DFT results

| Formula | Space group | Case | Theory | Remark | Result |
|---|---|---|---|---|---|
| ZrTiTe4 | P2/m | - | r²SCAN | - | free-carrier plasma frequency 1.8 eV; ⟨v_F²⟩^(1/2) 0.37 ×10⁶ m/s; density of states at the Fermi level for both spins 0.29 per eV per atom; electron-phonon coupling strength 0.35; λ_tr 0.54; phonon energy at which the cumulative transport electron-phonon coupling reaches half its total 11 meV |
| MgZnTe2 | Cm, no. 8 | - | r2SCAN and r2SCAN+rVV10 | - | highest LO frequency of the IR-active modes 301 1/cm |
| Mg2Ta2O7 | P-1, no. 2 | - | r²SCAN | - | atomic volume 12.6 Å3/atom |
| pyrite-type SnO2 | Pa-3 | electrons | r2SCAN+SOC | - | thermopower S with 1e+18 carriers/cm³ at 900 K -418 μV/K; thermopower S with 1e+19 carriers/cm³ at 900 K -228 μV/K; thermopower S with 1e+20 carriers/cm³ at 900 K -81 μV/K |
| Li2Ba2US5 | C2/m, no. 12 | at 600 K | r²SCAN | - | median phonon mean free path for heat conduction 16 nm; thermal-conductivity-weighted median phonon group velocity 2.0 km/s; median lifetime of the phonons responsible for heat conduction 7.2 ps |
| Zr2Pt2GaBi | I-42d, no. 122 | - | r²SCAN | - | specific heat capacity at constant volume c_V (T = 298 K) 0.168 J/(g K) |
| MgZn3O4 | Cm | - | r²SCAN | - | electron-phonon contribution to the band gap temperature coefficient at 300 K (fixed lattice) -0.42 meV/K; explicit (electron-phonon) part of the zero-point shift of E_g -283 meV; phonon-induced band gap shift at 300 K (fixed lattice, including zero-point motion) -356 meV |
| DyCuSn | P63/mmc, no. 194 | positive charge carriers (holes) | r2SCAN+SOC | The undoped crystal's own electrons and holes change the coefficient by 10 μV/K or more up to 10²¹ per cm³ at 300 K, up to 10²¹ at 600 K and up to 10²¹ at 900 K, and the second set's often at heavier doping and lower temperature too. Those values, of which some even have their sign reversed, hang on the overlap, and on giving electrons and holes the same relaxation time. r2SCAN can close a real gap. In the DFT code and without spin-orbit coupling, HSE06 gives these bands no gap | thermopower S with 1e+18 carriers/cm³ at 600 K -7 μV/K; thermopower S with 1e+19 carriers/cm³ at 600 K -7 μV/K; thermopower S with 1e+20 carriers/cm³ at 600 K -7 μV/K; thermopower S with 1e+21 carriers/cm³ at 600 K -7 μV/K |